With PBE+D3, we obtain for a nanosheet of antimony(III) selenide in Pnma (thickness of 2 layers) a calculated minimum direct band gap of 0.862 eV. Experimentally, bulk Sb2Se3 (orthorhombic, Pnma) has a smallest direct gap of 1.17 eV (298 K).
Calculations on Fe substituting for W in W2Mo in I4/mmm (1 in 18) with GGA-PBEsol yield a length of lattice vector a of 3.132 Å, a unit cell dimension c of 9.403 Å, an average of the 8 shortest interatomic distances from the doping site of 2.697 Å and a change in average atomic volume of -1.111 %.
Calculations on a sheet of WMoSe4 in Pmmn (3 layers) with r2SCAN+D3(BJ)-ATM yield a cleaving energy of 0.3 J m⁻².
With GGA-PBE, we obtain for MgLuYAl in F-43m a density of states within about 0.2 eV of the Fermi energy of 0.561 states/eV per atom and a ⟨vF⟩ of 3.960 10⁵ m/s.
Calculations on O_N in rock-salt zirconium mononitride (sublattice concentration 1/16) with DFT-LDA yield a density of states within about 0.4 eV of the Fermi energy of 0.316 states/eV per atom.
With GGA-PBE, we obtain for Se substituting for N in wurtzite InN in P63mc (1 in 18) a length of lattice vector a of 3.625 Å, a unit cell dimension c of 5.883 Å, an average of the 4 shortest interatomic distances from the doping site of 2.605 Å and a change in average atomic volume of 4.027 %.
With GGA-PBE, we obtain for Ga₃AlAs₄ in Amm2 a length of lattice vector a of 4.067 Å, a b-axis lattice constant of 8.125 Å and a unit cell dimension c of 11.48 Å.
With PET-MAD-S 1.6 (machine-learned potential), we obtain for Ca₂AgZn in Amm2 a mean atomic volume of 27 Å³/atom.
With GGA-PBE, we obtain for neutral V_Hg (site 3 of 3) in HgZnS₂ in P3m1 (36-atom cell, μi = μi(pure element)) a defect formation energy of 2.2 eV.
With PBE0@PBE, we obtain for the HfSnS₄ (0 1 0) surface in Pc (slab thickness = 18.9 Å) a calculated minimum direct band gap of 1.887 eV.
Calculations on neutral V_Ge (site 4 of 4) in Ge₆TeSe₅ in Cm (36-atom cell, μi = μi(pure element)) with GGA-PBEsol yield a defect formation energy of 0.7 eV.
Calculations on the ScInN₂ (1 1 0) surface in P4/mmm (slab thickness = 4.6 Å) with HSE yield a calculated minimum direct band gap of 1.337 eV.
With GGA-PBE, we obtain for the TaVN₂ (11-20) surface in P-6m2 (slab thickness = 7.2 Å) a mean nearest-neighbour distance of 2.038 Å, a separation of the film's two opposite outermost atomic planes of 5.718 Å and a minimum distance between any two atoms of 1.922 Å.
With rSCAN, we obtain for a neutral N vacancy in Ge3N4 in I-43d (28-atom cell, Ge-rich) (remark: doubtful: it includes the strain energy of another functional's geometry) a defect formation energy of 2.8 eV.
Calculations on the zirconium titanate (0 1 0) surface in Pc (slab thickness = 9.9 Å) with GGA-PBEsol yield a conduction band minimum below the vacuum level of 4.0 eV.
With PBE+D3(BJ), we obtain for Bi₂Sb₂Se₃STe₂ in Pm an average distance between Se and its 3 nearest neighbours of 2.847 Å and an average distance between S and its 3 nearest neighbours of 2.720 Å.
With GGA-PBE, we obtain for a neutral Pb vacancy in PbS in I4/mmm (under +2.25% of biaxial strain in the (001) plane, 32-atom cell) an average outward movement of the atoms coordinating the defect site of 0.108 Å and a maximum host-atom displacement Δr_max of 0.144 Å.
Calculations on neutral V_Nb in C15 NbCr₂ (24-atom supercell) with GGA-PBE yield an average outward movement of the atoms coordinating the defect site of -0.038 Å and a maximum host-atom displacement Δr_max of 0.083 Å.
Calculations on the MgCdTe₂ (11-20) surface in R3m (slab thickness = 4.6 Å) with HSE yield a calculated minimum direct band gap of 3.133 eV.
With GGA-PBE, we obtain for a sheet of HfSnSe4 in C2/m (2 layers) a work function Φ of 5.9 eV.
Calculations on MoWO₆ in P4mm with GGA-PBEsol yield a density ρ of 5.596 g/cm^3, a mean nearest-neighbour distance of 1.817 Å, a length of lattice vector a of 5.304 Å, a unit cell dimension c of 3.963 Å, an average distance between W and its 6 nearest neighbours of 1.927 Å and an average distance between Mo and its 6 nearest neighbours of 1.921 Å.
Calculations on the (010) surface of Cu2ClBr in Pmc21 (6.6 Å film) with SevenNet-0 (machine-learned potential) yield a surface energy per unit area of 0.0 J m⁻².
Calculations on neutral V_Te in a sheet of Pt₂Se₃Te (24-atom supercell) with GGA-PBE yield a separation of the outermost nuclei along the surface normal of 8.579 Å, an average outward movement of the atoms coordinating the defect site of -0.076 Å and a maximum host-atom displacement Δr_max of 0.268 Å.
With rigid-ion Morse (force field), we obtain for Ba₂SnTiO₆ in P4mm (remark: doubtful) a mean atomic volume of 13 Å³/atom.